Calculations on NbSiC2 [P63mc] with DFT (PBE) yield an electronic density of states near the Fermi level (within about 0.4 eV) of 0.411 states/eV per atom.
Calculations on Ta3Nb3C2N4 [Cm] (at 7.5 GPa) with DFT (PBE) yield an electronic density of states near the Fermi level (within about 0.4 eV) of 0.327 states/eV per atom.
With DFT (PBEsol), we obtain for CuNi2O3 [C2/m] an electronic density of states near the Fermi level (within about 0.4 eV) of 0.460 states/eV per atom, a spin polarisation near the Fermi level of -9.88 % and a highest spin magnetic moment among all atomic sites of 1.211 Bohr magnetons.
With DFT (r2SCAN), we obtain for NbV3Se8 [C2/m] an electronic density of states near the Fermi level (within about 0.4 eV) of 0.428 states/eV per atom, a spin polarisation near the Fermi level of 64.15 % and a highest spin magnetic moment among all atomic sites of 1.701 Bohr magnetons.
With DFT (PBEsol), we obtain for TiV4Si3 [I4/mcm] (+3% equibiaxial strain in (001)) (remark: doubtful: the average over energy may be far from the value at the Fermi level itself, and can even change the other way) an electronic density of states near the Fermi level (within about 0.4 eV) of 0.852 states/eV per atom.
With DFT-LDA, we obtain for Mo3ReS5Se3 [Cm] an electronic density of states near the Fermi level (within about 0.4 eV) of 0.245 states/eV per atom.
Calculations on TaNbS5 [Imma] (pressure: 1 GPa) with DFT (PBE) (remark: doubtful: the average over energy may be far from the value at the Fermi level itself, and can even change the other way) yield an electronic density of states near the Fermi level (within about 0.4 eV) of 0.419 states/eV per atom.
Calculations on Co3PtNi4Si4 [Pm] (shear strain of +2.4% between the [010] and [100] directions) with vdW-DF yield an electronic density of states near the Fermi level (within about 0.4 eV) of 0.621 states/eV per atom.
With DFT (PBE), we obtain for Nb2CN [Imma] (+0.5% uniaxial strain along [100]) (remark: doubtful) an electronic density of states near the Fermi level (within about 0.4 eV) of 0.439 states/eV per atom.
Calculations on ZrTi3V2N6 [Pmm2] (+1.6% equibiaxial strain in (001)) with DFT (r2SCAN) yield an electronic density of states near the Fermi level (within about 0.4 eV) of 0.588 states/eV per atom.
With LAK, we obtain for TiTaO4 [Pmn21] (-1% equibiaxial strain in (100)) an electronic density of states near the Fermi level (within about 0.4 eV) of 0.368 states/eV per atom, a spin polarisation near the Fermi level of 47.90 % and a highest spin magnetic moment among all atomic sites of 0.488 Bohr magnetons.
With GFN1-xTB (tight binding), we obtain for LiTi8O13 [R-3] an electronic density of states near the Fermi level (within about 0.4 eV) of 0.998 states/eV per atom.
With DFT (PBE), we obtain for Mo9PtNiCu [P4mm] (+0.8% equibiaxial strain in (001)) an electronic density of states near the Fermi level (within about 0.4 eV) of 0.765 states/eV per atom.
With DFT (PBE), we obtain for Co3NiSi8 [I4/mmm] (+0.75% equibiaxial strain in (001)) an electronic density of states near the Fermi level (within about 0.4 eV) of 0.265 states/eV per atom, a strain energy of 0.887 meV/atom and a half-trace of the in-plane stress tensor (compression negative) of 1.501 GPa.
Calculations on TaNbMo2Al12 [Pmmm] (-1.5% equibiaxial strain in (001)) with DFT (PBEsol) yield an electronic density of states near the Fermi level (within about 0.4 eV) of 0.406 states/eV per atom, a strain energy of 7.345 meV/atom and a half-trace of the in-plane stress tensor (compression negative) of -5.258 GPa.
With DFT (PBEsol), we obtain for Mo3ReS4Te4 [Pm] (pressure: 0.5 GPa) an electronic density of states near the Fermi level (within about 0.4 eV) of 0.351 states/eV per atom.
With PBE+D3(BJ), we obtain for TaMoS3Se [P-3m1] (+2.4% uniaxial strain along [11-20]) an electronic density of states near the Fermi level (within about 0.4 eV) of 0.333 states/eV per atom, a strain energy of 5.464 meV/atom and a uniaxial stress (tension positive) of 3.956 GPa.
With DFT (PBEsol), we obtain for Hg4Cr2As3I3 [Pm] (-1.5% equibiaxial strain in (100)) an electronic density of states near the Fermi level (within about 0.4 eV) of 0.249 states/eV per atom, a spin polarisation near the Fermi level of 71.52 %, a highest spin magnetic moment among all atomic sites of 3.777 Bohr magnetons, a strain energy of 1.598 meV/atom and a half-trace of the in-plane stress tensor (compression negative) of -0.481 GPa.
Calculations on Ba3Sn2RuO9 [P-3m1] with DFT (PBEsol) (remark: doubtful) yield an electronic density of states near the Fermi level (within about 0.4 eV) of 0.252 states/eV per atom, a spin polarisation near the Fermi level of -81.48 % and a highest spin magnetic moment among all atomic sites of 1.050 Bohr magnetons.
With RPBE, we obtain for PtNi7Ge2Si6 [Pm] (+2.4% equibiaxial strain in (010), other strain components zero) an electronic density of states near the Fermi level (within about 0.4 eV) of 0.318 states/eV per atom.
With DFT (r2SCAN), we obtain for ZrTa5C6 [P-3m1] ([11-20] axis strained uniaxially by +1%) an electronic density of states near the Fermi level (within about 0.4 eV) of 0.286 states/eV per atom, a strain energy of 1.836 meV/atom and a uniaxial stress (tension positive) of 4.996 GPa.
Calculations on WHf2MoS5Se3 [Pm] with DFT (r2SCAN) yield an electronic density of states near the Fermi level (within about 0.4 eV) of 0.465 states/eV per atom.
Calculations on TiV2W3N6 [Imm2] (+3% strain along [001], no Poisson relaxation) with DFT (PBE) yield an electronic density of states near the Fermi level (within about 0.4 eV) of 0.386 states/eV per atom, a strain energy of 16.05 meV/atom and a uniaxial stress (tension positive) of 17.44 GPa.
With DFT (PBEsol), we obtain for Ag9InSnBi [Amm2] (+1.5% strain along [100], no Poisson relaxation) an electronic density of states near the Fermi level (within about 0.4 eV) of 0.291 states/eV per atom, a strain energy of 1.384 meV/atom and a uniaxial stress (tension positive) of 1.740 GPa.